Q: What does transition-state theory on rev-vdW-DF2//r2SCAN+rVV10 (no better than guessing on published processes) give for the initial uptake of HfCl4 with no inhibitor on bare Cu(111) versus bare amorphous HfO2 (precursor pressure of 10 Pa) (remark: this method missed its lab check on sticking probabilities; first steps on ideal surfaces, not a film's selectivity; one patch of a glass that a learned potential made; the limits are for a further step that takes 1 s or no time; this approach missed its lab check on selectivity; uptake on bare HfO2 may be too high)?
A: The lower limit of log10 of the uptake rate on Cu(111) over that on bare HfO2 (150 °C) is -8.8, the lower limit of log10 of the uptake rate on Cu(111) over that on bare HfO2 (250 °C) is -10.2, the lower limit of log10 of the uptake rate on Cu(111) over that on bare HfO2 (350 °C) is -11.1, the upper limit of log10 of the uptake rate on Cu(111) over that on bare HfO2 (150 °C) is 0.0, the upper limit of log10 of the uptake rate on Cu(111) over that on bare HfO2 (250 °C) is 0.0 and the upper limit of log10 of the uptake rate on Cu(111) over that on bare HfO2 (350 °C) is -0.1.